{"compound": "Cr3Si8W", "space_group": "C222, No. 21", "method": "r2SCAN", "mean distance from W to its 10 nearest neighbours [Å]": 2.564}